Calculations on TaZrN2 [P-6m2, #187] with PET-MAD-S 1.6 (machine-learned potential) yield a modulus of rigidity (Hill average) of 184.3 GPa, a Young's modulus (Voigt–Reuss–Hill average) of 438.4 GPa, an elastic stiffness coefficient c11 of 485.1 GPa, an elastic stiffness coefficient c12 of 126.5 GPa, an elastic stiffness coefficient c13 of 94.02 GPa and an elastic stiffness coefficient c33 of 519.2 GPa.

With MACE-MPA-0 (machine-learned potential), we obtain for Pt4Ni4Ge3Ti5 [Pm] (remark: without LO-TO splitting) a highest phonon wavenumber at q = 0 (without LO–TO splitting) of 267 cm^-1.

With HSE, we obtain for a two-dimensional structure of ScAsSe2Te (keeping the ScSbSe2Te lattice) a theoretical band gap of 0.59 eV.

With MACE-MPA-0 (machine-learned potential), we obtain for FeRe2CSn [P4/mmm, #123] (remark: not the ground state) a modulus of rigidity (Hill average) of 88.22 GPa, a Young's modulus (Voigt–Reuss–Hill average) of 242.2 GPa, an elastic stiffness coefficient c11 of 541.5 GPa, an elastic stiffness coefficient c12 of 221.4 GPa, an elastic stiffness coefficient c13 of 243.7 GPa and an elastic stiffness coefficient c33 of 388.1 GPa.